Simulation summary

With r2SCAN meta-GGA, we obtain for Pt on Zr's site at the I2 stacking fault on (0001) in Zr [P63/mmc] (remark: this method missed its lab check) a change in the fault energy per 1% of sites (estimated for a dilute random solution) of -12.6 mJ/m².

With r2SCAN meta-GGA, we obtain for calcium on a titanium site at an I2-type (0001) stacking fault in Ti [P6_3/mmc] (remark: this method missed its lab check; this method probably overstates the magnetism) a change in the fault energy per 1% of sites (estimated for a dilute random solution) of -8.8 mJ/m².